DFT results

Y2Co3Al (R-3m)
functional: PET-OMat-S (machine-learned potential)
average volume per atom: 16.0 A^3/atom

AgGaCl3Br (P1), under uniaxial strain of +1% in the [100] direction
functional: PBEsol
average volume per atom: 29.7 A^3/atom

Na2ThSnS4 (P2/m)
functional: PET-MAD-S 1.6 (machine-learned potential)
formation energy: -1.55 eV/atom

CeSH (P63/mmc)
functional: LDA
average volume per atom: 15.5 A^3/atom

BaLaO (P4/nmm)
functional: AM05
average volume per atom: 37.8 A^3/atom

Rb2Na4Ag2SO3 (Pm)
functional: PBE0+SOC
average volume per atom: 21.7 A^3/atom

HfNbMo2N4 (P3m1)
functional: SevenNet-l3i5 (machine-learned potential)
average volume per atom: 10.7 A^3/atom

HfSn2GeO8 (Cmm2)
functional: PET-OMat-S (machine-learned potential)
incompressibility: 187 GPa

RuCo2Ni2 (R-3m), -0.8% biaxial strain in the (0001) plane
functional: MACE-MPA-0 (machine-learned potential)
remark: without LO-TO splitting
highest-frequency Γ mode without LO–TO splitting: 249 cm⁻¹

1T-SiTe2 (P-3m1)
functional: r2SCAN
average volume per atom: 29.5 A^3/atom

Zn2Al2O5 (Ima2)
functional: r2SCAN
remark: doubtful
harmonic mean of the directional hole effective masses: 1.869 mₑ

CoNi2Ga (P4/mmm)
functional: HSE06
remark: doubtful
average volume per atom: 11.7 A^3/atom